Fe5Co2Pt2Ni (space group P2/m) by PBEsol -> mean nearest-neighbour (NN) distance of platinum for a coordination number of 13 2.661 Å